Simulation summary

According to r²SCAN, a (100) slab of W-Mo compound WMo5 in C2/m (15.4 Å thick layer) has a density of states within about 0.2 eV of the Fermi energy of 0.596 states/eV per atom.